{"compound": "Mg on In's site with added H near the interface of amorphous Al2O3 on bixbyite In2O3(001)", "system": "3.8 Å into the bixbyite In2O3 from interface 1", "method": "hybrid DFT (HSE06)", "remark": "one site in one model; the passivant doesn't stay bonded at the defect; this method missed its lab check", "thermodynamic charge transition level ε(+2/0) above the valence-band maximum of bixbyite In2O3 [eV]": 0.68}